First-principles data

Crystal, Symmetry, Functional, Result
monoclinic Ag3 Al2 Zn4, C2/m, r²SCAN, length of lattice vector a 12.15 Å; length of lattice vector b 3.863 Å; c-axis lattice parameter 6.421 Å
monoclinic Ca8 Mg2 Rh1, C2/m, LDA, calculated band gap 0.00 eV